Simulation summary

SiH2Br2* dissociation to SiHBr2* and H* on C54-phase TiSi2(131) with mixed Si/Ti termination (indexed with a < b < c) by harmonic transition-state theory on r2SCAN+rVV10//rev-vdW-DF2 (remark: the same calculation in rev-vdW-DF2 missed its lab check on barriers; the barrier may be too low, as DFT didn't follow the whole path; it probably has a faster way to split) → log10 of the reverse rate constant in s⁻¹ at 300 °C, per site at unit coverages 5.6, log10 of the fraction of gas-phase collisions with the surface that lead to reaction at 300 °C 0.0
SiClF3* dissociation to SiF3* + Cl* over the hexagonal MoSi2(10-11) surface with Si termination by harmonic transition-state theory on RPBE//rev-vdW-DF2 → log10 of the reverse rate constant in s⁻¹ at 300 °C, per site at unit coverages 2.1, log10 of the fraction of gas-phase collisions with the surface that lead to reaction at 300 °C -13.4
the reaction CH3CH(CH3)CH3* → CH3CH(CH2)CH3* + H* on Al-terminated Al3Ta(110) by harmonic transition-state theory on RPBE//rev-vdW-DF2 → log10 of the reverse rate constant in s⁻¹ at 300 °C, per site at unit coverages 3.5, log10 of the fraction of gas-phase collisions with the surface that lead to reaction at 300 °C -19.5
reaction TaH3(cyclo[CCHCHCHCH])(Cp)* → TaH3(Cp)* + cyclo[CCHCHCHCH]* on Si-terminated TaSi2(10-12) by harmonic transition-state theory on r2SCAN+rVV10//rev-vdW-DF2 (remark: the same calculation in rev-vdW-DF2 missed its lab check on barriers; the surface itself rearranges; the barrier may be too low, as DFT didn't follow the whole path) → log10 of the reverse rate constant in s⁻¹ at 300 °C, per site at unit coverages 0.0
the reaction Si2H6* → 2 SiH3* on Mo(110) precovered with 2.7 N(CH3)2 per nm², 1.12 nm² cell by harmonic transition-state theory on rev-vdW-DF2 (remark: this method missed its lab check on clean surfaces' barriers; only an estimate, as no saddle converged; may be too fast, as any rise to the separated fragments isn't counted; a reactant or product has no intact minimum) → log10 of the reverse rate constant in s⁻¹ at 300 °C, per site at unit coverages -24.6
the reaction Al(acac)Cl2* → Al(acac)Cl* + Cl* on Al-terminated θ-CuAl2(001), acac: acetylacetonate by harmonic transition-state theory on r2SCAN+rVV10//rev-vdW-DF2 (remark: the same calculation in rev-vdW-DF2 missed its lab check on barriers; the surface itself rearranges) → log10 of the reverse rate constant in s⁻¹ at 300 °C, per site at unit coverages 10.0
F-transfer step from adsorbed SiH2F2 to the Rh(211) surface, SiH2F2* → SiH2F* + F* by harmonic transition-state theory on optB88-vdW//rev-vdW-DF2 (remark: the same calculation in rev-vdW-DF2 missed its lab check on barriers; a bond is so stretched that an adsorbate may be little more than its pieces; it probably has a faster way to split; only an estimate, as no saddle converged; a reactant or product has no intact minimum) → log10 of the reverse rate constant in s⁻¹ at 300 °C, per site at unit coverages 11.5
elementary step *SiH3Cl → *SiH3 + *Cl on the Ni/Si-terminated (010) facet of NiSi in the cell setting with b < a < c by harmonic transition-state theory on RPBE//rev-vdW-DF2 (remark: a pose with a barely broken bond is lower) → log10 of the reverse rate constant in s⁻¹ at 300 °C, per site at unit coverages 4.8
the reaction MoO2(NH)Br* → MoO2NBr* + H* on Mo/N-terminated β-Mo2N(001) by harmonic transition-state theory on RPBE//rev-vdW-DF2 → log10 of the reverse rate constant in s⁻¹ at 300 °C, per site at unit coverages 1.8
the reaction Ti(N(CH3)2)2* + H* → Ti(N(CH3)2)* + HN(CH3)2* on Al-terminated Al3Ti(110) by harmonic transition-state theory on RPBE//rev-vdW-DF2 (remark: the program warned about an electronic state; the saddle is only one stage's, and another may be higher; DFT didn't follow the whole path) → log10 of the reverse rate constant in s⁻¹ at 300 °C, per site at unit coverages 8.6
decomposition of surface-bound CH2 to surface-bound CH and H on Ir(111) with 5.8 coadsorbed I atoms per nm², 1.03 nm² cell by harmonic transition-state theory on optB88-vdW//rev-vdW-DF2 (remark: the same calculation in rev-vdW-DF2 missed its lab check on clean surfaces' barriers; the saddle is mainly another motion than the bond's breaking) → log10 of the reverse rate constant in s⁻¹ at 300 °C, per site at unit coverages 5.9
elementary step NH2* → NH* + H* on NH-precovered Ru(0001) (5.9 NH/nm²), 1.02 nm² cell by harmonic transition-state theory on rev-vdW-DF2 (remark: this method missed its lab check on clean surfaces' barriers; counts from the reactant's rearranged layer) → log10 of the reverse rate constant in s⁻¹ at 300 °C, per site at unit coverages 1.7
the reaction CCHCC* → CHC* + C2* on Al/Co-terminated CoAl(110) by harmonic transition-state theory on RPBE//rev-vdW-DF2 (remark: the program warned about an electronic state) → log10 of the reverse rate constant in s⁻¹ at 300 °C, per site at unit coverages 6.8
the reaction AlH(CH3)Cl* → Al(CH3)Cl* + H* on Al/Ir-terminated IrAl(110) by harmonic transition-state theory on rev-vdW-DF2 (remark: this method missed its lab check on barriers; no saddle was found on the path) → log10 of the reverse rate constant in s⁻¹ at 300 °C, per site at unit coverages 11.7, log10 of the fraction of gas-phase collisions with the surface that lead to reaction at 300 °C 0.0
the reaction TiBr4* + AlH3* → AlH3Br* + TiBr3* on Al-terminated γ-TiAl(110) by harmonic transition-state theory on rev-vdW-DF2 (remark: this method missed its lab check on barriers; a bond is so stretched that an adsorbate may be little more than its pieces; a lower path, on which other bonds change too, may exist) → log10 of the reverse rate constant in s⁻¹ at 300 °C, per site at unit coverages 1.3
dissociation of adsorbed HCN into CH* and N* on Si-terminated NbSi2(10-12) by harmonic transition-state theory on rev-vdW-DF2 (remark: this method missed its lab check on barriers; the surface itself rearranges; the barrier may be far too high, as the path may not begin at the reactant's lowest pose) → log10 of the reverse rate constant in s⁻¹ at 300 °C, per site at unit coverages -1.1